Calculations on the surface reaction Ta(NH)F5* → TaF5* + NH* on the N termination of ε-phase TaN(10-11) with rev-vdW-DF2 (remark: the barrier may be far too high, as the path may not begin at the reactant's lowest pose) yield a Ta-N bond length in the transition state (breaking bond) of 2.58 Å, a ν‡ (magnitude of the imaginary frequency, fixed slab) of 159 cm-1, a net atomic Bader charges summed over the adsorbate in the transition state of -1.42 e and a ZPE correction to Ea,fwd of -0.05 eV.